Simulation summary

Crystal	Space group	Functional	ΔHf [eV atom⁻¹]
Ag₂CdPdF₆	C2/m, no. 12	r²SCAN	-1.60